Computed values

## In-site-doped InGaZnO₄ (R3m, Zr/(Zr + In) = 6.25 at.%, N_Zr = 7.7×10²⁰ cm⁻³), Ga/Zn layer-ordered crystal, periodic neutral dopants, pristine r2SCAN cell, no SOC
TASK on r2SCAN geometries results
remark: the same calculation in HSE06 missed its lab check
height of the Fermi level above the valence band top: 3.587 eV
optical band gap widening: 0.919 eV
electron effective mass from the plasma frequency: 0.403 m_e
unscreened plasma frequency: 1.62 eV

## In₂O₃:Ge (Ia-3, [Ge] = 9.5×10²⁰ cm⁻³, 3.12% of In sites), dopants: neutral and periodic, site neighbors: 6 O, lattice: undoped r2SCAN, site symmetry: -3, SOC: off
TASK on r2SCAN geometries results
remark: the same calculation in HSE06 missed its lab check; another form is close in energy, and other methods may prefer it
height of the Fermi level above the valence band top: 3.641 eV
optical band gap widening: 0.986 eV
electron effective mass from the plasma frequency: 0.398 m_e
unscreened plasma frequency: 1.82 eV